DFT results

We ran TASK on O_i near the a-HfO2/a-InGaZn4O7 interface (0.1 Å into the amorphous HfO2 from interface 2, bonded to 1 O at charge +2, bonded to 2 Hf + 1 In at charge -2) (remark: one site in one model; the same calculation in HSE06 missed its lab check) and found that its ε(+1/0) − E_VBM, a-InGaZn4O7 is 1.11 eV.
When O_i near the a-Al2O3/a-InGaZn4O7 interface (0.1 Å into the amorphous Al2O3 from interface 1, bonded to 2 O at charge +2, bonded to 2 Al + 3 Zn at charge -2) is calculated with DFT (r2SCAN) (remark: one site in one model; one charge is only metastable; the glass itself may hold the carrier; the defect moves or rebonds away from this site; not converged with the cell's size; the same calculation in HSE06 missed its lab check), the ε(0/-1) − E_VBM, a-InGaZn4O7 is 0.03 eV.